We ran r2SCAN + SOC on monoclinic KTlPdBr6 [C2] and found that its spin splitting of the valence band is 8 meV, its valence-band spin-splitting coefficient α is 0.07 eV Å, its spin splitting of the conduction band is 0.00 meV and its conduction band spin splitting parameter αc is 0.05 eV Å.
When CsPaV2O8 [P-3m1] is calculated with r2SCAN + SOC, the spin splitting of the valence band is 0.00 meV, the valence-band spin-splitting coefficient α is 0.00 eV Å, the spin splitting of the conduction band is 0.00 meV and the conduction band spin splitting parameter αc is 0.00 eV Å.
We ran r2SCAN + SOC on tetragonal Cs5AsP4Se12 [P42/m] and found that its spin splitting of the valence band is 0.00 meV, its valence-band spin-splitting coefficient α is 0.00 eV Å, its spin splitting of the conduction band is 0.00 meV and its conduction band spin splitting parameter αc is 0.00 eV Å.
When cubic K2SiH6 [Fm-3m] is calculated with r2SCAN + SOC, the spin splitting of the valence band is 0.00 meV, the valence-band spin-splitting coefficient α is 0.00 eV Å, the spin splitting of the conduction band is 0.00 meV and the conduction band spin splitting parameter αc is 0.00 eV Å.
We ran r2SCAN + SOC on hexagonal TlCaP3O9 [P-6c2] and found that its spin splitting of the valence band is 9 meV and its spin splitting of the conduction band is 0.00 meV.
When tetragonal Sr2ZnO2Cl2 [I4/mmm] is calculated with r2SCAN + SOC, the spin splitting of the valence band is 0.00 meV, the valence-band spin-splitting coefficient α is 0.00 eV Å, the spin splitting of the conduction band is 0.00 meV and the conduction band spin splitting parameter αc is 0.00 eV Å.
When hexagonal Rb2NaP [P63/mmc] is calculated with r2SCAN + SOC, the spin splitting of the valence band is 0.00 meV, the valence-band spin-splitting coefficient α is 0.00 eV Å, the spin splitting of the conduction band is 0.00 meV and the conduction band spin splitting parameter αc is 0.00 eV Å.
We ran r2SCAN + SOC on Cs2AgSb [Cmcm] and found that its spin splitting of the valence band is 0.00 meV, its valence-band spin-splitting coefficient α is 0.00 eV Å, its spin splitting of the conduction band is 0.00 meV and its conduction band spin splitting parameter αc is 0.00 eV Å.
When Zn3Si4O10(OH)2 [P-1] is calculated with r2SCAN + SOC, the spin splitting of the valence band is 0.00 meV, the valence-band spin-splitting coefficient α is 0.00 eV Å, the spin splitting of the conduction band is 0.00 meV and the conduction band spin splitting parameter αc is 0.00 eV Å.
When orthorhombic K2CuTaS4 [Fddd] is calculated with r2SCAN + SOC, the spin splitting of the valence band is 0.00 meV, the valence-band spin-splitting coefficient α is 0.00 eV Å, the spin splitting of the conduction band is 0.00 meV and the conduction band spin splitting parameter αc is 0.00 eV Å.
We ran r2SCAN + SOC on monoclinic Ag(C8H6ON4S)(PF6) [Cm] and found that its spin splitting of the valence band is 0.00 meV, its valence-band spin-splitting coefficient α is 0.12 eV Å and its spin splitting of the conduction band is 0.00 meV.
When triclinic C4H12B10O4 [P-1] is calculated with r2SCAN + SOC, the spin splitting of the valence band is 0.00 meV, the valence-band spin-splitting coefficient α is 0.00 eV Å, the spin splitting of the conduction band is 0.00 meV and the conduction band spin splitting parameter αc is 0.00 eV Å.
When Rb4U3O8(AsO4)2 [P21/m] is calculated with r2SCAN + SOC, the spin splitting of the valence band is 0.00 meV, the valence-band spin-splitting coefficient α is 0.00 eV Å, the spin splitting of the conduction band is 0.00 meV and the conduction band spin splitting parameter αc is 0.00 eV Å.
When Ba2CdCl6 [P21/c] is calculated with r2SCAN + SOC, the spin splitting of the valence band is 0.00 meV, the valence-band spin-splitting coefficient α is 0.00 eV Å, the spin splitting of the conduction band is 0.00 meV and the conduction band spin splitting parameter αc is 0.00 eV Å.
We ran r2SCAN + SOC on rhombohedral CsK2Ag3Bi2 [R-3m] and found that its spin splitting of the valence band is 0.00 meV, its valence-band spin-splitting coefficient α is 0.00 eV Å, its spin splitting of the conduction band is 0.00 meV and its conduction band spin splitting parameter αc is 0.00 eV Å.
We ran r2SCAN + SOC on tetragonal Na6SnO5 [I4mm] and found that its spin splitting of the valence band is 0.00 meV and its spin splitting of the conduction band is 0.00 meV.
When Ca2GaNbO6 [P21/c] is calculated with r2SCAN + SOC, the spin splitting of the valence band is 0.00 meV, the valence-band spin-splitting coefficient α is 0.00 eV Å, the spin splitting of the conduction band is 0.00 meV and the conduction band spin splitting parameter αc is 0.00 eV Å.
We ran r2SCAN + SOC on monoclinic Rb2Pt(SeO3)2 [C2/m] and found that its spin splitting of the valence band is 0.00 meV, its valence-band spin-splitting coefficient α is 0.00 eV Å, its spin splitting of the conduction band is 0.00 meV and its conduction band spin splitting parameter αc is 0.00 eV Å.
When rhombohedral K3MgIn3Cl8 [R-3m] is calculated with r2SCAN + SOC, the spin splitting of the valence band is 0.00 meV, the valence-band spin-splitting coefficient α is 0.00 eV Å, the spin splitting of the conduction band is 0.00 meV and the conduction band spin splitting parameter αc is 0.00 eV Å.
We ran r2SCAN + SOC on monoclinic C9H4Br3N [P21/c] and found that its spin splitting of the valence band is 0.00 meV, its valence-band spin-splitting coefficient α is 0.00 eV Å, its spin splitting of the conduction band is 0.00 meV and its conduction band spin splitting parameter αc is 0.00 eV Å.
When triclinic C16H18N2O3S [P-1] is calculated with r2SCAN + SOC, the spin splitting of the valence band is 0.00 meV, the valence-band spin-splitting coefficient α is 0.00 eV Å, the spin splitting of the conduction band is 0.00 meV and the conduction band spin splitting parameter αc is 0.00 eV Å.
We ran r2SCAN + SOC on Ra2SrCl6 [Immm] and found that its spin splitting of the valence band is 0.00 meV, its valence-band spin-splitting coefficient α is 0.00 eV Å, its spin splitting of the conduction band is 0.00 meV and its conduction band spin splitting parameter αc is 0.00 eV Å.
We ran r2SCAN + SOC on orthorhombic SrHgSiS4 [Ama2] and found that its spin splitting of the valence band is 0.00 meV, its valence-band spin-splitting coefficient α is 0.07 eV Å, its spin splitting of the conduction band is 0.00 meV and its conduction band spin splitting parameter αc is 0.08 eV Å.
When RaLa2PtO5 [P4/mbm] is calculated with r2SCAN + SOC, the spin splitting of the valence band is 0.00 meV, the valence-band spin-splitting coefficient α is 0.00 eV Å, the spin splitting of the conduction band is 0.00 meV and the conduction band spin splitting parameter αc is 0.00 eV Å.